Calculated properties

crystal; symmetry; method; min. optical phonon freq. at Γ (DFT-r2SCAN, neg. if imag.) [cm⁻¹]; highest optical phonon frequency at the Gamma point calculated with r2SCAN without LO/TO splitting [cm⁻¹]; ω_max (r2SCAN) [cm⁻¹]
GeS2; F222; r2SCAN, harmonic; 8; 453; 453